First-principles data

formula  symmetry  system  functional  D(E) averaged from about 0.2 eV below to about 0.2 eV above EF [states/eV per atom]
GaY2Te  Cmcm  (0 0 1) face, thickness t = 4.1 Å  HSE06  0.470